Simulation summary

r2SCAN gives LaAcK2Se4 [P2/m, #10] a mass density of 4.699 g/cm^3, an average distance from each atom to its closest neighbor of 3.142 Å, a cell length a of 7.809 Å, a lattice parameter b of 4.508 Å, a lattice constant c of 8.062 Å and a β (conventional cell) of 108.8 deg.
r2SCAN predicts that Bi2BeCs4 [R-3m, #166] has a mass density of 4.278 g/cm^3, an average distance from each atom to its closest neighbor of 3.230 Å, a cell length a of 6.554 Å, a lattice constant c of 30.01 Å and an average distance from the Bi site to the atoms in its nearest-neighbour shell of 2.344 Å.
r2SCAN+D3(BJ) predicts that Sn5SiP6 [Cm, #8] has a mass density of 4.385 g/cm^3, an average distance from each atom to its closest neighbor of 2.438 Å, a cell length a of 6.663 Å, a lattice parameter b of 11.54 Å, a lattice constant c of 8.258 Å and a β (conventional cell) of 105.6 deg.
r2SCAN predicts that Al2GaBP4 [Pm, #6] has a mass density of 2.971 g/cm^3, an average distance from each atom to its closest neighbor of 2.183 Å, a cell length a of 5.285 Å, a lattice parameter b of 3.675 Å, a lattice constant c of 7.435 Å and a β (conventional cell) of 90.11 deg.